DFT results

Formula; Space group; Theory; Remark; Result
Li2CsP; No. 166; r2SCAN+rVV10; -; "hull distance 0.0 meV per atom; cohesion energy 2.55 eV atom⁻¹; ρ_calc 2.94 g/cm^3"
Ta3TeI4Cl3; No. 156; r2SCAN+rVV10; -; "density of states effective mass for electrons 4.6 m_0; effective density of states for electrons at room temperature 2.5e+20 per cm³; energy separation between the two lowest conduction bands 0.90 eV; hole mass 9.6 m_0; m*_DOS,h 16 m_0; hole effective density of states (Nv) at room temperature 1.6e+21 per cm³"
Sr2RhC2; P-3m1; r2SCAN meta-GGA; -; "ρλ along the worst axis 40.1 ×10⁻¹⁶ Ω m²; degree of spin polarization of the current 1 %"
MnGa2MoO8; Cmmm; r2SCAN+U; -; "electric field gradient Vzz at Mn -6.05 ×10²¹ V/m²; η of the EFG at Mn 0.32; abs(CQ) for Mn 48.2 MHz; highest NQR transition frequency for Mn 14.2 MHz; electric field gradient Vzz at Ga 8.52 ×10²¹ V/m²; η of the EFG at Ga 0.24"
YMgIn; P63/mmc; r2SCAN meta-GGA; -; "mean Bader basin volume V_Bader of Y 18.5 Å3; mean Bader basin volume V_Bader of Mg 10.5 Å3; mean Bader basin volume V_Bader of In 45.9 Å3"
Al3Ni2La; No. 63; r2SCAN meta-GGA; -; "electric field gradient Vzz at La -14.6 ×10²¹ V/m²; η of the EFG at La 0.51; abs(CQ) for La 72.8 MHz; highest NQR transition frequency for La 15.2 MHz; electric field gradient Vzz at Ni -2.41 ×10²¹ V/m²; η of the EFG at Ni 0.32"
K2InCl5·H2O; No. 62; r2SCAN + spin-orbit coupling; -; "spin splitting ΔEVB 0.00 meV; coefficient α of the SOC-induced valence-band spin splitting 0.00 eV Å; conduction band spin-splitting energy 0.00 meV; spin-splitting coefficient α for conduction electrons 0.00 eV Å"
Sr5(AsO4)3F; P63/m; r2SCAN meta-GGA; -; "G 35.7 GPa; elastic modulus (E) 92.7 GPa; Poisson coefficient 0.30; ρ_calc 4.51 g/cm^3; K 75.4 GPa; universal anisotropy index (5G_V/GR + KV/KR − 6) 0.11"
Au2Pd5La5; No. 12; r2SCAN meta-GGA; -; "shortest Pd–Pd bond length 2.75 Å; minimum Pd–Au interatomic distance 2.76 Å; minimum La–Pd interatomic distance 2.97 Å; minimum La–Au interatomic distance 3.10 Å"
La6Co3Ag; P21/m; r2SCAN meta-GGA; -; "mean Bader basin volume V_Bader of La 28.0 Å3; mean Bader basin volume V_Bader of Co 25.8 Å3; mean Bader basin volume V_Bader of Ag 35.0 Å3"
Bi8Ag3S13; No. 12; r2SCAN+rVV10; -; DOS at the Fermi level (SOC included) 0.12 per eV per atom
SnNa6Cl8; No. 225; r2SCAN+rVV10; -; formation energy per atom -1.94 eV atom⁻¹
In2RhNiMg2Li2; No. 115; r2SCAN meta-GGA; -; formation energy per atom -0.38 eV atom⁻¹
PtCoHf2; No. 63; r2SCAN meta-GGA; -; "log-log slope of magnetic moment versus volume 1.31; K 169 GPa"
AgPmBaTe3; No. 63; r2SCAN+rVV10; -; "minimum Ag–Te interatomic distance 2.80 Å; minimum Pm–Te interatomic distance 3.14 Å; minimum Ba–Te interatomic distance 3.45 Å"
ScHTe; No. 187; r2SCAN meta-GGA; -; electron effective mass 0.59 m_0
FeZnP2O7; No. 2; r2SCAN+U shifted to the HSE06 gap; -; "n∞ 1.72; ion-clamped dielectric constant 2.96; refractive index at 589 nm 1.74; optical birefringence (λ → ∞) 0.037; birefringence Δn at 589 nm 0.040; Abbe no. 61"
K2PaTaO6; P4mm; r2SCAN meta-GGA; -; "minimum Ta–O interatomic distance 1.83 Å; minimum Pa–O interatomic distance 2.15 Å; minimum K–O interatomic distance 2.91 Å"
Pb2BaCs3Br9; No. 164; r2SCAN shifted to the HSE06 gap + spin-orbit coupling; -; "ordinary index no at 589 nm (E ⊥ c) 1.99; refractive index n in the crystallographic c direction at λ = 589 nm 2.00"
TiRu2Si; No. 225; r2SCAN meta-GGA; -; "4d-projected electron count per Ru site in the occupied bands 7.5; occupied Ru 4d band center relative to the valence band maximum -3.35 eV; 3d-projected electron count per Ti site in the occupied bands 2.8; occupied Ti 3d band center relative to the valence band maximum -3.26 eV; 3p-projected electron count per Si site in the occupied bands 2.8; occupied Si 3p band center relative to the valence band maximum -5.00 eV"
BiPd5Mg4; No. 123; r2SCAN meta-GGA; metallic, and in good metals electrons carry most of the heat; "ratio of bulk modulus to shear modulus 4.88; speed of sound (longitudinal) 3.99 km s⁻¹; shear wave velocity 1.60 km s⁻¹; average sound velocity 1.81 km s⁻¹; Debye temperature 211 K; minimum lattice thermal conductivity κ_min 0.61 W/(m·K)"
YHf2Pd9; P4/mmm; r2SCAN meta-GGA; -; formation energy per atom -0.90 eV atom⁻¹
Ga2RuHf2; No. 127; r2SCAN meta-GGA; -; "5d-projected local density of states at the Fermi level per eV per hafnium atom 0.45; 4d-projected local density of states at the Fermi level per eV per ruthenium atom 0.48; 4s-projected local density of states at the Fermi level per eV per gallium atom 0.007; 4p-projected local density of states at the Fermi level per eV per gallium atom 0.11"
Ca2MoN3; P-1; r2SCAN meta-GGA; -; "4d-projected electron count per Mo site in the occupied bands 4.2; occupied Mo 4d band center relative to the valence band maximum -4.14 eV; 2p-projected electron count per N site in the occupied bands 4.3; occupied N 2p band center relative to the valence band maximum -3.32 eV"